DFT results

Within GGA-PBEsol, HfSnS<sub>4</sub> [Cmmm] is found to have a density of states within about 0.2 eV of the Fermi level of 0.107 states/eV per atom.
vacancy-ordered double perovskite Cs2PtCl6 [Fm-3m] (+1.5% biaxial strain in the (001) plane) was studied in GLLB-SC (remark: doubtful), where its mean electron effective mass equals 1.03 electron masses.
Within GGA-PBE, MnCoOS [Cm] (-2% uniaxial strain along [010]) is found to have a largest spin moment on one atom of 4.042 μB, an energy relative to the unstrained cell of 1.544 meV/atom and a uniaxial stress, positive in tension of -1.607 GPa.
LiC [Immm] was studied in PBE0@PBE, where its computed band gap equals 5.4 eV.